DFT results

GFN1-xTB (tight binding) run on CdPb6STe6 [R3m] finished: C44 = 45.98 GPa, Poisson's ratio νH in the Hill approximation = 0.326, vL (polycrystal) = 3.434 km/s, S-wave velocity of the polycrystalline material = 1.744 km/s, Debye temperature (elastic) = 189.5 K
PBEsol run on Zn2HgSeTe2 [P3m1] finished: C44 = 17.81 GPa, Poisson's ratio νH in the Hill approximation = 0.327, vL (polycrystal) = 3.380 km/s, S-wave velocity of the polycrystalline material = 1.715 km/s, Debye temperature (elastic) = 188.3 K
MACE-MPA-0 (machine-learned potential) run on ordered Cs0.5K0.5LiSe [P4mm] finished: C44 = 7.23 GPa, Poisson's ratio νH in the Hill approximation = 0.228, vL (polycrystal) = 2.899 km/s, S-wave velocity of the polycrystalline material = 1.720 km/s, Debye temperature (elastic) = 187.3 K
PET-MAD-S 1.6 (machine-learned potential) run on CdKF2Br [P4/mmm] finished: C44 = 6.81 GPa, Poisson's ratio νH in the Hill approximation = 0.334
PET-MAD-S 1.6 (machine-learned potential) run on AlGa3In3P7 [R3m] finished: C44 = 34.39 GPa, Poisson's ratio νH in the Hill approximation = 0.271, empirically predicted hardness HV = 5.858 GPa, vL (polycrystal) = 5.427 km/s, S-wave velocity of the polycrystalline material = 3.043 km/s, Debye temperature (elastic) = 356.8 K
PBEsol run on In3CuP2S2 [P-4m2] finished: C44 = 36.81 GPa, Poisson's ratio νH in the Hill approximation = 0.324, vL (polycrystal) = 4.718 km/s, S-wave velocity of the polycrystalline material = 2.409 km/s, Debye temperature (elastic) = 282.3 K
SevenNet-0 (machine-learned potential) run on La2RuAgC [P4/mmm] finished: C44 = 4.54 GPa, Poisson's ratio νH in the Hill approximation = 0.405, vL (polycrystal) = 3.778 km/s, S-wave velocity of the polycrystalline material = 1.507 km/s, Debye temperature (elastic) = 179.6 K
SevenNet-l3i5 (machine-learned potential) run on AlTlCu2S4 [I-4] finished: C44 = 29.78 GPa, maximum zone-centre vibrational frequency of the computational cell = 394.6 1/cm, Poisson's ratio νH in the Hill approximation = 0.354, vL (polycrystal) = 4.490 km/s, S-wave velocity of the polycrystalline material = 2.133 km/s, Debye temperature (elastic) = 260.1 K
MACE-MPA-0 (machine-learned potential) run on ordered Mg0.5Hg0.5SnP2 [I-4] finished: C44 = 25.04 GPa, maximum zone-centre vibrational frequency of the computational cell = 346.2 1/cm, Poisson's ratio νH in the Hill approximation = 0.364, vL (polycrystal) = 4.413 km/s, S-wave velocity of the polycrystalline material = 2.041 km/s, Debye temperature (elastic) = 232.3 K
PBEsol run on RbBrF2 [R-3m] finished: C44 = -0.82 GPa
MACE-MPA-0 (machine-learned potential) run on Cd2Pb3S3Te2 [R3m] finished: C44 = 19.49 GPa, Poisson's ratio νH in the Hill approximation = 0.407, vL (polycrystal) = 2.907 km/s, S-wave velocity of the polycrystalline material = 1.151 km/s, Debye temperature (elastic) = 128.6 K
SevenNet-0 (machine-learned potential) run on In3Al2P2Sb3 [R3m] finished: C44 = 14.89 GPa, Poisson's ratio νH in the Hill approximation = 0.338, empirically predicted hardness HV = 2.517 GPa, vL (polycrystal) = 3.851 km/s, S-wave velocity of the polycrystalline material = 1.906 km/s, Debye temperature (elastic) = 205.3 K
PET-MAD-S 1.6 (machine-learned potential) run on Ti3N [R-3c] finished: C44 = 88.16 GPa, Poisson's ratio νH in the Hill approximation = 0.298, vL (polycrystal) = 7.556 km/s, S-wave velocity of the polycrystalline material = 4.052 km/s, Debye temperature (elastic) = 561.9 K
PBEsol run on Zn3V [Pm-3m] finished: C44 = 98.89 GPa, Poisson's ratio νH in the Hill approximation = 0.265, vL (polycrystal) = 5.530 km/s, S-wave velocity of the polycrystalline material = 3.128 km/s, Debye temperature (elastic) = 436.6 K
rev-vdW-DF2 run on LuZn [Pm-3m], on the lattice of ScZn finished: C44 = 72.88 GPa, Poisson's ratio νH in the Hill approximation = 0.309, vL (polycrystal) = 4.020 km/s, S-wave velocity of the polycrystalline material = 2.112 km/s, Debye temperature (elastic) = 265.9 K
PET-OMAD-S (machine-learned potential) run on GaSbNP [P3m1] finished: C44 = 18.05 GPa, Poisson's ratio νH in the Hill approximation = 0.331, vL (polycrystal) = 4.402 km/s, S-wave velocity of the polycrystalline material = 2.212 km/s, Debye temperature (elastic) = 279.7 K